PBEsol gives the (010) face of M'-O₄TaY (16.6 Å thick film) an E_vac − E_VBM of 7.40 eV.
HSE06 gives a two-dimensional (2D) nanosheet of Hf₃S₅Se (space group P31m, no. 157) (layer count 2) an E_vac − E_VBM of 6.69 eV.
LDA gives a neutral vacancy on the Se sublattice in a sheet of MoSe₂ (supercell size: 36 atoms) an E_vac − E_VBM of 5.78 eV.
Experiment gives O2Si (amorphous) an ionisation energy of 9.4 eV. RPBE predicts that the (001) face of alpha-cristobalite O₂Si (8.9 Å thick film) has an E_vac − E_VBM of 8.06 eV.
HSE06@PBE predicts that the (001) face of GeHfO₄ (space group I4₁/a, no. 88) (7.9 Å thick film) has an E_vac − E_VBM of 8.85 eV.
SCAN gives the (010) face of BiLi₂S₄Sc (space group C2/m, no. 12) (7.6 Å thick film) an E_vac − E_VBM of 5.87 eV.
PBEsol gives the (100) face of GaLiSSe (space group Pmn2₁, no. 31) (3.9 Å thick film) an E_vac − E_VBM of 6.02 eV.
PBEsol+D3 gives the (001) surface of Li4NF (space group I41/a) (4.9 Å film) an E_vac − E_VBM of 2.12 eV.
r²SCAN gives the (11-20) face of AlGa₂Sb₃ (space group P3m1, no. 156) (8.8 Å thick film) an E_vac − E_VBM of 4.86 eV.
PBE0@PBE predicts that the (100) surface of HfO2 (space group C2/m) (18.9 Å film) has an E_vac − E_VBM of 7.29 eV.
LDA gives the (11-20) face of ordered In₀.₅Ga₀.₅As (space group P3m1, no. 156) (4.2 Å thick film) an E_vac − E_VBM of 5.51 eV.
rev-vdW-DF2 predicts that a two-dimensional (2D) nanosheet of α-O₂Pt (space group P-3m1, no. 164) (layer count 3) has an E_vac − E_VBM of 7.20 eV.
PBEsol+D3(BJ) predicts that the (11-20) face of ordered Mg₀.₅Hg₀.₅S (space group R3m, no. 160) (8.1 Å thick film) has an E_vac − E_VBM of 6.16 eV.
LDA predicts that the (010) face of Cd₃S₂Se (space group Imm2, no. 44) (12.6 Å thick film) has an E_vac − E_VBM of 5.99 eV.
SCAN predicts that a two-dimensional (2D) nanosheet of B₆C₃S₂Se (remark: doubtful) has an E_vac − E_VBM of 4.86 eV.
HSE06@PBE gives the (100) face of AgFSeSr (space group P4/nmm, no. 129) (6.3 Å thick film) an E_vac − E_VBM of 4.32 eV.